DFT results

| Crystal | Space group | System | Theory | Remark | Orientationally averaged effective hole mass (harmonic average) [mₑ] |
|---|---|---|---|---|---|
| ZnPb3O4 | P4mm | constrained to the ZnSn3O4 lattice | PBE+D3(BJ) | doubtful | 0.916 |
| PbO | Cmce | - | rev-vdW-DF2 | - | 2.674 |
| AgBiO2 | P4mm | - | r²SCAN | - | 0.549 |
| AlNbO4 | P-4m2 | - | GGA-PBE | doubtful | 1.054 |
| Pb3Ti2SnO9 | Cm | - | BLYP | - | 0.758 |
| Ga2AlAs3 | P3m1 | -2.25% biaxial strain in the (0001) plane | rSCAN | - | 0.182 |
| YAlN2 | R-3m | - | GGA-PBE | - | 0.397 |
| Pb2OF5 | C2/m | - | GGA-PBE | - | 1.372 |